Computed values

a calculation of Ce³⁺'s light (r2SCAN+U ΔSCF and a learned potential's force constants) run on perovskite LaLuO3 finished: width per band of the emission doublet of trivalent cerium at 300 K = 304 meV